Computed values

Within optB88-vdW//rev-vdW-DF2, NiCl$_{2}$* + Si* → NiCl* + SiCl* on Ni(111) (remark: the same calculation in rev-vdW-DF2 missed its lab check; the saddle is only one stage's, and another may be higher; a lower minimum lies just before the saddle; DFT didn't follow the whole path) is found to have an activation energy E$_{a}$ (reference: reactants adsorbed separately) of 0.20 eV.